When H_O in the Mo(110)/a-SiO$_{2}$/Mo(110) stack with 1.8 excess O per nm² (1.1 Å from the outermost electrode layer at interface 1, site with 2 Mo + 1 Si nearest neighbours, areal density 8.9×10¹³ cm⁻²) is calculated with LAK (remark: one site in one model; the defect moves or rebonds away from this site; includes a wider rearrangement of the stack; only its sign was checked against measurements), the ΔSBH for electrons (positive = increase in effective work function) is 0.16 eV.

When interstitial N in a TaN(001)/a-HfO$_{2}$/TaN(001) stack with an excess of 4.8 O per nm² (d = 1.6 Å from the electrode's outermost plane, interface 1, 8.0×10¹³ cm^-2) is calculated with LAK (remark: one site in one model; another form of the defect shifts it differently; only its sign was checked against measurements), the ΔSBH for electrons (positive = increase in effective work function) is 0.07 eV.

When Al on W's site in a stack of monoclinic HfO2(010) between W(110) electrodes with 5.6 more O per nm² (at interface 1 in the electrode's terminating plane, bound to 1 O + 10 W, defect density 9.4×10¹³ per cm²) is calculated with HSE06 hybrid DFT (remark: one site in one model; only its sign was checked against measurements), the ΔSBH for electrons (positive = increase in effective work function) is -0.02 eV.

We ran r2SCAN meta-GGA on interstitial O in a stack of orthorhombic Hf0.5Zr0.5O2 between TiN(111) electrodes with 5.6 more O per nm² (d = 1.2 Å from the electrode's outermost plane, interface 1, 6.3×10¹³ cm^-2) (remark: one site in one model; the defect moves or rebonds away from this site; the oxide holds a little charge at the Fermi level; only its sign was checked against measurements) and found that its ΔSBH for electrons (positive = increase in effective work function) is 0.01 eV.

When the O interstitial in an o-phase Hf$_{0.5}$Zr$_{0.5}$O$_{2}$ MIM capacitor (W(001) electrodes) (d = 1.9 Å from the electrode's outermost plane, interface 1, 7.5×10¹³ cm^-2) is calculated with LAK (remark: one site in one model; only its sign was checked against measurements), the ΔSBH for electrons (positive = increase in effective work function) is -0.05 eV.

When Ti_Hf in the Ti$_{3}$AlC(001)/a-HfO$_{2}$/Ti$_{3}$AlC(001) stack (2.2 Å from the outermost electrode layer at interface 1, site with 1 Al + 5 O nearest neighbours, areal density 7.2×10¹³ cm⁻²) is calculated with HSE06 hybrid DFT (remark: one site in one model; includes a wider rearrangement of the stack; includes a false magnetism of the electrode; only its sign was checked against measurements), the ΔSBH for electrons (positive = increase in effective work function) is 0.21 eV.

When interstitial C in a TiN(001)/m-HfO$_{2}$(010)/TiN(001) stack (d = 2.1 Å from the electrode's outermost plane, interface 1, 9.4×10¹³ cm^-2) is calculated with LAK (remark: one site in one model; the defect moves or rebonds away from this site; includes another atom's leaving its site; includes a wider rearrangement of the stack; only its sign was checked against measurements), the ΔSBH for electrons (positive = increase in effective work function) is 0.95 eV.

We ran r2SCAN meta-GGA on O vacancy (V_O) in an MIM stack of amorphous HfO$_{2}$ with Pt(111) electrodes (2.1 Å from the outermost electrode layer at interface 2, site with 2 Hf + 1 Pt nearest neighbours, areal density 9.9×10¹³ cm⁻²) (remark: one site in one model; only its sign was checked against measurements) and found that its ΔSBH for electrons (positive = increase in effective work function) is 0.02 eV.

When a V_O in an a-SiO$_{2}$ stack with Ru(0001) electrodes on both sides and 1.1 excess O/nm² (1.8 Å from the outermost electrode layer at interface 2, site with 2 Ru + 1 Si nearest neighbours, areal density 10.5×10¹³ cm⁻²) is calculated with r2SCAN meta-GGA (remark: one site in one model; only its sign was checked against measurements), the ΔSBH for electrons (positive = increase in effective work function) is 0.32 eV.

We ran GGA-PBEsol on an N vacancy in a TiN(001)-electrode stack of amorphous ZrO$_{2}$ holding 5.2 more O per nm² (at interface 1, in the electrode monolayer next to the oxide, with 5 Ti–defect bonds, 8.6×10¹³ cm⁻²) (remark: one site in one model; the defect moves or rebonds away from this site; includes another atom's leaving its site; includes a wider rearrangement of the stack; only its sign was checked against measurements) and found that its ΔSBH for electrons (positive = increase in effective work function) is -0.18 eV.

When interstitial O in a stack of amorphous SiO2 between TaN(001) electrodes with 4.0 more O per nm² (3.3 Å inside the electrode from interface 1, 8.0×10¹³ per cm²) is calculated with r2SCAN meta-GGA (remark: one site in one model; only its sign was checked against measurements), the ΔSBH for electrons (positive = increase in effective work function) is -0.38 eV.

When a Mo vacancy in a stack of amorphous Al2O3 between Mo(110) electrodes (in the electrode's outer plane at interface 1, at a site bonded to 3 Al + 10 Mo, 8.9×10¹³ per cm²) is calculated with r2SCAN meta-GGA (remark: one site in one model; the defect moves or rebonds away from this site; includes a wider rearrangement of the stack; only its sign was checked against measurements), the ΔSBH for electrons (positive = increase in effective work function) is 0.48 eV.